Simulation summary

When rhombohedral CaClNSr(11-20) surface (space group R3m) (11.2 Å thick film) is calculated with HISS (remark: doubtful: it includes the strain energy of another functional's geometry), the E_surf is 0.90 J/m².
When Cl substituting for I (site 1 of 4) in Rb2FeI4 (space group P21) (1 in 16) is calculated with r²SCAN, the net magnetic moment of the simulation cell (spin only) is 16 μ_B and the largest atomic spin magnetic moment is 3.512 μ_B.